clean Mo(110), reaction MoO2Cl2 → MoOCl2* + O* at a full inhibitor layer of acetylacetone (enol) (bound by Hacac → C5H7O2* + ½ H2; 3.3 per nm²), lateral cell area: 1.54 nm² by r2SCAN+rVV10 (remark: not checked against measurements; the inhibitors move aside, over an unknown barrier) -> ΔE_rxn (separated reactants → adsorbed products) -2.24 eV
clean Ru(0001), reaction Hf(NMe2)4 → Hf(NMe2)3* + NMe2* (Hf(NMe2)4 = tetrakis(dimethylamido)hafnium) at a full inhibitor layer of 1,2,4-triazole (bound by triazole → C2H3N3*; 3.8 per nm²), less one molecule per cell,, lateral cell area: 1.57 nm² by optB88-vdW//r2SCAN+rVV10 (remark: not checked against measurements; the inhibitors move aside, over an unknown barrier) -> ΔE_rxn (separated reactants → adsorbed products) -1.60 eV